Simulation summary

[HSE06] InGa4Sb5 (Imm2) (remark: doubtful): RI at 589 nm = 4.699, absorption index k at 589 nm = 1.334
[r²SCAN] CaAl₂S₂Se₂ (#66), neutral V_Al center, supercell of 56 atoms: M_tot per cell = 1 μ_B, largest on-site spin moment = 0.450 μ_B